Calculated properties

mono-Cl-terminated Si(100)-(2×1) (one Cl bonded to each dimer atom), etch step (*Ge)SiCl3 + Cl(g) → *Ge• + SiCl4(g) (Cl• breaking the last Si-Ge back bond, from the Si side; once the site has reacted with 2 Cl2; Ge in place of three of the site's Si neighbours), cell area 1.18 nm² by RPBE//r²SCAN+rVV10 (remark: not checked against measurements; includes the strain of a crowded layer; without the halogen atom's spin-orbit coupling) → E_ads before reaction (negative = bound) -0.16 eV
amorphous SiO2 with 4.1 OH per nm², etch step (*O)2Si(OH)2 + HCOOH(g) → (*O)Si(OCHO)(OH)2 + *OH (HCOOH breaking the Si-O back bond; once the site has reacted with 1 H2O), at the Si that starts bonded to O at 1.61, O at 1.63, O at 1.63 and O at 1.63 Å, whose 1.63 Å bond breaks, 1.45 nm² cell by HSE06-D3(BJ)//r²SCAN+rVV10 with a ωB97M-V cluster correction (remark: not checked against measurements; one patch of a glass that a learned potential made; one site of one small amorphous model; the surface is metastable, as it has a lower form) → adsorption energy E_ads before reaction (negative = exothermic) -0.84 eV, E_rxn (product minus isolated reactants) 0.02 eV